First-principles data

When PdPtS2Se2 (No. 14) is calculated with LDA, the volume is 19.8 Å³/atom. When Al3As10Ga2In5 (No. 6) is calculated with SCAN (remark: doubtful: it includes the strain energy of another functional's geometry), the energy of formation is -0.40 eV/atom.